crystal & space group & functional & remark & ΔE_mix vs. Pm InAlBAs3 and Pm GaAlBAs3 [meV/atom] \\
\hline
monoclinic ordered In0.5Ga0.5AlBAs3 & Pm & PBEsol+D3(BJ) & doubtful: it includes the strain energy of another functional's geometry & 1.277 \\